First-principles data

Task: estimate the DFT (r2SCAN) result for a neutral Mo-on-Zr antisite (3-fold site) in ZrMoCN (P3) (36-atom cell, from the pure elements).
Answer: energy of formation 0.88 eV

Q: What does r2SCAN+D3(BJ)-ATM give for Te substituting for S in KCuS (Pnma) (1 in 8) (remark: doubtful: it relaxed to a cell whose proportions differ from the given one's by over 8%)?
A: The ΔE_sub is 1.02 eV.

Task: estimate the MACE-MPA-0 (machine-learned potential) result for AgMgSr₆ (No. 139).
Answer: heat of formation -0.06 eV/atom

Q: What does PET-MAD-S 1.6 (machine-learned potential) give for a Tl atom occupying a Hg lattice site in Cd₃Hg₂S₃Se₂ (No. 5) (1 in 6)?
A: The ΔE_sub is 0.06 eV.

Task: estimate the DFT (r2SCAN) result for the Br₅Na₂Tl₃(100) surface (No. 12) (12.7 Å film).
Answer: surface energy per unit area 0.21 J m⁻²

Task: estimate the r2SCAN+SOC result for the BPd₂(010) surface (No. 58) (10.2 Å film).
Answer: E_vac − EF 4.51 eV

Task: estimate the DFT-PBEsol result for Mo4Pd3Pt5 (C2).
Answer: V/N 14.7 Å3/atom

Q: What does r2SCAN+rVV10 give for a Pd atom occupying a Ni lattice site (9-fold site) in As₄Hf₂Ni₂Pt₂Ti (No. 6) (1 in 6) (remark: doubtful: it includes the strain energy of another functional's geometry)?
A: The ΔE_sub is 0.19 eV.